First-principles data

r2SCAN predicts that S substituting for Te at the Zn core of a 30° Shockley partial in zinc telluride (ZnTe) (space group F-43m) (Burgers vector 1/6⟨112⟩, line along ⟨110⟩, glide plane (111), core structure: glide set, unreconstructed, one defect per 17.3 Å of line) (remark: this method missed its lab check in Si) has a defect–dislocation interaction energy at defect charge q = 0, with attraction counted as positive of 0.20 eV. HSE06 on r2SCAN geometries predicts that interstitial N at the core of the basal 90° Shockley partial dislocation with C core atoms in carborundum (SiC) (space group P6_3mc) (4H polytype, Burgers vector 1/3⟨1-100⟩, line along ⟨11-20⟩, glide plane (0001), core structure: glide set, with the single-period reconstruction, one defect per 12.3 Å of line) (remark: the same calculation in r2SCAN missed its lab check in Si; the core shifts or is rebuilt, so it depends on the defects' spacing) has an E_b to the dislocation (E_b > 0 attractive), E_F − E_VBM = 0.51 eV of 6.41 eV and an E_b to the dislocation (E_b > 0 attractive), E_F − E_VBM = 2.61 eV of 5.15 eV. HSE06 on r2SCAN geometries gives Ni_Ga substitutional defect in the Ga core of a 60° full dislocation in gallium monophosphide (GaP) (space group F-43m) (Burgers vector 1/2⟨110⟩, line along ⟨110⟩, glide plane (111), core structure: glide set, with a 5/7 ring and a single period, one defect per 15.4 Å of line) (remark: the same calculation in r2SCAN missed its lab check in Si) a binding energy to the dislocation (positive = attractive) for a mid-gap Fermi level, charge state 0 at the core and -1 in the bulk of 0.55 eV, a defect–dislocation interaction energy at defect charge q = 0, with attraction counted as positive of 1.29 eV, a defect–dislocation interaction energy at defect charge q = -1, with attraction counted as positive of 0.24 eV and a defect–dislocation interaction energy at defect charge q = -2, with attraction counted as positive of 0.94 eV. HSE06 on r2SCAN geometries gives substitutional Se on the As site at the As core of a Lomer dislocation in gallium monoarsenide (GaAs) (space group F-43m) (Burgers vector 1/2⟨110⟩, line along ⟨110⟩, glide plane (001), core structure: 5/7 ring, one defect per 16.0 Å of line) (remark: the same calculation in r2SCAN missed its lab check in Si; may be much too strong, as the cell's other dislocations add to the shear; includes the potential of a charged line, which depends on the cell; the crystal between the cell's cores is strongly sheared) a defect–dislocation interaction energy at defect charge q = +1, with attraction counted as positive of 0.04 eV. HSE06 on r2SCAN geometries predicts that N substituting for P at the B core of a 30° Shockley partial in boron monophosphide (BP) (space group F-43m) (Burgers vector 1/6⟨112⟩, line along ⟨110⟩, glide plane (111), core structure: glide set, with its core atoms paired along the line, one defect per 12.8 Å of line) (remark: the same calculation in r2SCAN missed its lab check in Si) has a defect–dislocation interaction energy at defect charge q = 0, with attraction counted as positive of 0.65 eV. PBEsol predicts that carbon interstitial at a screw dislocation with Burgers vector b = 1/2⟨111⟩ in columbium (Nb) (space group Im-3m) (Burgers vector 1/2⟨111⟩, line along ⟨111⟩, one defect per 8.5 Å of line) (remark: the same calculation in r2SCAN missed its lab check in other metals) has a dislocation binding energy E_b (E_b > 0 means attraction) of 0.20 eV. PBEsol predicts that substitutional Re on the W site at the 1/2⟨111⟩ screw dislocation in wolfram (W) (space group Im-3m) (Burgers vector 1/2⟨111⟩, line along ⟨111⟩, one defect per 8.2 Å of line) (remark: the same calculation in r2SCAN missed its lab check) has a dislocation binding energy E_b (E_b > 0 means attraction) of 0.24 eV. r2SCAN gives Al-site In in the core of the 30° Al-core Shockley partial in aluminium arsenide (AlAs) (space group F-43m) (Burgers vector 1/6⟨112⟩, line along ⟨110⟩, glide plane (111), core structure: glide set, with its core atoms paired along the line, one defect per 16.1 Å of line) (remark: this method missed its lab check in Si) a defect–dislocation interaction energy at defect charge q = 0, with attraction counted as positive of 0.21 eV. dielectric-dependent r2SCAN hybrid on r2SCAN geometries predicts that interstitial Be at the In core of the 90° Shockley partial in InP (space group F-43m) (Burgers vector 1/6⟨112⟩, line along ⟨110⟩, glide plane (111), core structure: glide set, with the double-period reconstruction, one defect per 16.7 Å of line) (remark: the same calculation in r2SCAN missed its lab check in Si; the clean core has a lower form, which was corrected for; the core shifts or is rebuilt, so it depends on the defects' spacing; includes the potential of a charged line, which depends on the cell) has a defect–dislocation interaction energy at defect charge q = +2, with attraction counted as positive of 1.49 eV. r2SCAN gives As_i at the 90° Shockley partial in elemental silicon (Si) (space group Fd-3m) (Burgers vector 1/6⟨112⟩, line along ⟨110⟩, glide plane (111), core structure: glide set, with the single-period reconstruction, one defect per 15.4 Å of line) (remark: this method missed its lab check; the clean core has a lower form, which was corrected for) an E_b to the dislocation (E_b > 0 attractive), E_F − E_VBM = 0.08 eV of 2.30 eV and an E_b to the dislocation (E_b > 0 attractive), E_F − E_VBM = 0.59 eV of 2.60 eV. dielectric-dependent r2SCAN hybrid on r2SCAN geometries gives Al-site Cd in the core of the 30° Al-core Shockley partial in aluminum monophosphide (AlP) (space group F-43m) (Burgers vector 1/6⟨112⟩, line along ⟨110⟩, glide plane (111), core structure: glide set, with its core atoms paired along the line, one defect per 15.5 Å of line) (remark: the same calculation in r2SCAN missed its lab check in Si; includes the potential of a charged line, which depends on the cell) an E_bind to the dislocation, positive when bound, E_F at 55% of E_g from the valence band maximum, q_core = +1 and q_bulk = -1 of 1.19 eV. r2SCAN gives interstitial O atom at an edge-type threading dislocation (a-type) in aluminium nitride (AlN) (space group P6_3mc) (Burgers vector 1/3⟨11-20⟩, line along [0001], glide plane (1-100), core structure: 4 ring, one defect per 10.0 Å of line) (remark: this method missed its lab check in Si; the clean core has a lower form, which was corrected for; the core shifts or is rebuilt, so it depends on the defects' spacing) a binding energy to the dislocation (positive = attractive) for a mid-gap Fermi level, charge state -1 at the core and 0 in the bulk of 5.16 eV, a defect–dislocation interaction energy at defect charge q = +1, with attraction counted as positive of 5.26 eV, a defect–dislocation interaction energy at defect charge q = 0, with attraction counted as positive of 4.48 eV and a defect–dislocation interaction energy at defect charge q = -1, with attraction counted as positive of 5.84 eV. r2SCAN gives He_i at the 90° Shockley partial in carbon (C) (space group Fd-3m) (Burgers vector 1/6⟨112⟩, line along ⟨110⟩, glide plane (111), core structure: glide set, with the double-period reconstruction, one defect per 10.1 Å of line) (remark: this method missed its lab check in Si) an E_b to the dislocation (E_b > 0 attractive), E_F − E_VBM = 0.01 eV of 2.78 eV and an E_b to the dislocation (E_b > 0 attractive), E_F − E_VBM = 3.88 eV of 2.78 eV. RPBE on PBEsol geometries gives silver on the zirconium site at the prism-plane a-type edge dislocation in zirconium (Zr) (space group P6_3/mmc) (Burgers vector 1/3⟨11-20⟩, line along [0001], glide plane (1-100), one defect per 10.2 Å of line) (remark: the same calculation in r2SCAN missed its lab check in other metals) a dislocation binding energy E_b (E_b > 0 means attraction) of 0.54 eV. HSE06 on r2SCAN geometries predicts that O_i at the As-terminated core of the 30° Shockley partial in boron monoarsenide (BAs) (space group F-43m) (Burgers vector 1/6⟨112⟩, line along ⟨110⟩, glide plane (111), core structure: glide set, with its core atoms paired along the line, one defect per 13.5 Å of line) (remark: the same calculation in r2SCAN missed its lab check in Si) has an E_b to the dislocation (E_b > 0 attractive), E_F − E_VBM = 0.12 eV of 1.78 eV and an E_b to the dislocation (E_b > 0 attractive), E_F − E_VBM = 1.16 eV of 1.78 eV. r2SCAN gives Ni on Ge's site at the perfect screw dislocation in Ge (space group Fd-3m) (Burgers vector 1/2⟨110⟩, line along ⟨110⟩, core structure: glide set, reconstructed with a double period, one defect per 16.1 Å of line) (remark: this method missed its lab check in Si) an E_b to the dislocation (E_b > 0 attractive), E_F − E_VBM = 0.05 eV of 1.03 eV and an E_b to the dislocation (E_b > 0 attractive), E_F − E_VBM = 0.15 eV of 0.97 eV. RPBE on PBEsol geometries gives Ti_Ta at the 71° mixed 1/2⟨111⟩ dislocation in elemental tantalum (Ta) (space group Im-3m) (Burgers vector 1/2⟨111⟩, line along ⟨111⟩, glide plane (110), one defect per 8.5 Å of line) (remark: the same calculation in r2SCAN missed its lab check) a dislocation binding energy E_b (E_b > 0 means attraction) of 0.32 eV. HSE06 on r2SCAN geometries gives Cu replacing Ga at an edge-type threading dislocation with an a-type Burgers vector in gallium mononitride (GaN) (space group P6_3mc) (Burgers vector 1/3⟨11-20⟩, line along [0001], glide plane (1-100), core structure: 8 ring, one defect per 10.4 Å of line) (remark: the same calculation in r2SCAN missed its lab check in Si; the clean core has a lower form, which was corrected for) an E_b to the dislocation (E_b > 0 attractive), E_F − E_VBM = 0.65 eV of 1.79 eV and an E_b to the dislocation (E_b > 0 attractive), E_F − E_VBM = 2.84 eV of 1.80 eV. r2SCAN predicts that Si on Al's site at the Sb core of the 30° Shockley partial in AlSb (space group F-43m) (Burgers vector 1/6⟨112⟩, line along ⟨110⟩, glide plane (111), core structure: glide set, with its core atoms paired along the line, one defect per 17.5 Å of line) (remark: this method missed its lab check in Si; the core shifts or is rebuilt, so it depends on the defects' spacing; includes the potential of a charged line, which depends on the cell) has an E_b to the dislocation (E_b > 0 attractive), E_F − E_VBM = 0.14 eV of 0.06 eV and an E_b to the dislocation (E_b > 0 attractive), E_F − E_VBM = 0.78 eV of 0.55 eV.